Compound	Symmetry	System	Theory	Remark	Result
PdTa₅	P1̄, No. 2	-	AM05	-	mean density of states in a window of roughly ±0.4 eV centred on E_F 0.783 states/eV per atom
AlCr	P4/nmm, No. 129	neutral Va_{Cr} center, supercell of 32 atoms	LDA	doubtful: the result may owe much to the strain of another method's geometry	mean density of states in a window of roughly ±0.4 eV centred on E_F 0.699 states/eV per atom
K2As3	Fmmm	-	r²SCAN	-	cell parameter a 8.759 Å; lattice constant b 9.820 Å; c 14.85 Å
Ni₅ZrSc₄	P4/mmm, No. 123	(110) face, slab thickness = 4.4 Å	r²SCAN	-	surface energy γ 1.3 J/m²